Calculated properties

| Formula | Symmetry | System | Functional | Remark | Result | lab value |
|---|---|---|---|---|---|---|
| Ag5As | R32 | +1.6% biaxial strain in the (0001) plane | PET-OMAD-S (machine-learned potential) | - | energy relative to the unstrained cell 2.980 meV/atom; mean in-plane stress, positive in tension 2.055 GPa | - |
| cubic O3PbTi | - | - | PBE+rVV10L | without LO-TO splitting | highest zone-center phonon 474 cm⁻¹ | O3PbTi (tetragonal, P4mm): highest zone-centre phonon 794 cm⁻¹ (single crystal, A1(LO3) mode, Raman) |